Calculated properties

formula, space group, functional, compression modulus [GPa]
TiBaAs2, P63/mmc, hybrid DFT (HSE06), 68
Al3In3Sb2As4, P3m1, DFT (PBEsol), 56
Hg3Zn3S4Se2, P3m1, Stillinger-Weber (force field), 74
PdPtCa2, P4/mmm, hybrid DFT (HSE06), 64
Mg3SSe2, P3m1, MACE-MPA-0 (machine-learned potential), 49
GaRu2YSi, I4mm, MACE-MPA-0 (machine-learned potential), 110
RbAgTe, P-6m2, DFT (PBEsol), 27
FrRbAg2Te2, P-3m1, PET-MAD-S 1.6 (machine-learned potential), 23
W5Ti3, Cmmm, EAM (force field), 231
LaNiGa, P-6m2, DFT (PBEsol), 81
Sn2Co, Fm-3m, DFT (PBEsol), 108
Sr3Ga2As4, C2/m, PET-OMAD-S (machine-learned potential), 37
AgPdSr2P2, P-6m2, PET-OMat-S (machine-learned potential), 62
GaAl2N2As, P3m1, PET-OMat-S (machine-learned potential), 116
VTa2CN2, Ama2, DFT (PBEsol), 298
Ge3S2Te, P-3m1, DFT (PBEsol), 66
In4GaN5, I-4, PET-OMat-S (machine-learned potential), 127
K2InBiCl6, R3, DFT (PBEsol), 18
TiZrSr2O6, C2/m, MACE-MPA-0+D3(BJ) (machine-learned potential), 165
InCuY2, Fm-3m, DFT-LDA, 77
ZnHgCd2Se2S2, Pmm2, DFT (PBEsol), 59
YScS2, P4/mmm, PET-OMAD-S (machine-learned potential), 99
Mn2Fe4AlSn5, Immm, MACE-MPA-0 (machine-learned potential), 92
Ti6PtSn, Pm-3, PET-MAD-S 1.6 (machine-learned potential), 124
Rh10ScZr, C2/m, MACE-MPA-0 (machine-learned potential), 214
BiAu2CuSe4, I-42m, DFT (PBEsol), 67
Ba3SiS4O, R3m, DFT (PBEsol), 44
Ti2WMoC4, P2/m, PET-MAD-S 1.6 (machine-learned potential), 262
Cd3MgSe2Te2, Amm2, HSE12, 45
Hg6S3Se2Te, R3m, DFT (PBEsol), 52
Al2RuW, I4/mmm, MACE-MPA-0 (machine-learned potential), 204
AgLuSrSe3, Cmcm, DFT (PBEsol), 52